- Ti2ZnGe (I4/mmm): HSE06 Debye temperature from elastic constants 461.7 K
- rhombohedral Ga₃ScZn₂O₈ (R3̄m): PBEsol Debye temperature from elastic constants 552.0 K
- trigonal Ge₃C (P3̄m1): r²SCAN Debye temperature from elastic constants 412.5 K
- tetragonal In₃Ti (I4/mmm): LDA Debye temperature from elastic constants 302.2 K